Simulation summary

GFN1-xTB (tight binding) run on lonsdaleite germanium finished: min. optical phonon freq. at Γ (imag. as negative) = 48.69 cm-1
DFT (PBEsol) run on ordered Cd0.5Hg0.5Te [P-4m2, No. 115] finished: min. optical phonon freq. at Γ (imag. as negative) = 24.37 cm-1
DFT (r2SCAN) run on MoSeTe, atomically thin sheet (remark: doubtful) finished: electron affinity χ = 4.77 eV
GFN1-xTB (tight binding) run on Sn3GeSi3 [Cm, No. 8], sheared by +2.25% between the [001] and [010] axes finished: strain energy = 1.143 meV per atom, σ_shear = 0.611 GPa